Simulation summary

r2SCAN run on As2Rh2Sr [P3221] (remark: without LO-TO splitting) finished: highest zone-center phonon = 314 cm⁻¹
r2SCAN run on zincblende CdS, shear strain of +3% between the [110] and [001] directions finished: energy relative to the unstrained cell = 1.859 meV/atom, shear stress = 0.774 GPa
vdW-DF run on ordered Cs0.5Li0.5ZnP [P-3m1] finished: electron effective mass = 0.12 electron masses
PBEsol run on Ba2Pb3S6Sn [C2] (remark: doubtful) finished: mean electronic relative permittivity = 11.00, long-wavelength refractive index (mean over directions) = 3.317